Computed values

With r²SCAN+rVV10, we obtain for BaSrAs₂ in P-62m, no. 189 a mean atoms-in-molecules (AIM) charge on Ba of 1.27 e, a mean atoms-in-molecules (AIM) charge on Sr of 1.43 e and a mean atoms-in-molecules (AIM) charge on As of -1.35 e.